{"formula": "TiSi2", "sg": "Cmcm", "case": "Br interstitial migration, in its equilibrium configuration Br kicks out a host Si atom and occupies its site", "xc": "PBEsol on rescaled r2SCAN geometries", "remark": "not checked against measurements; the lowest interstitial has a host atom off its site, which may take a high barrier to reach; the small cell strains the saddle, raising its energy; one hop wasn't confirmed by a DFT saddle, so a barrier may be higher; a lower path may have been missed; reaching this path from the most stable site may cost more", "energy barrier to diffusion parallel to the (010) plane uncorrected for zero-point vibrations [eV]": 1.41, "ZPE-corrected (010) in-plane migration barrier (ZPE from r2SCAN) [eV]": 1.41}